Computed values

Crystal  Space group  Case  Functional  Remark  Surface energy [J/m2]
NiAs-type NiBi  -  (11-20)-oriented surface, 6.2 Å film  SevenNet-l3i5 (machine-learned potential)  -  0.73
HfZr3  No. 187  (11-20)-oriented surface, 7.9 Å film  PBE  doubtful: it includes the strain energy of another functional's geometry  1.70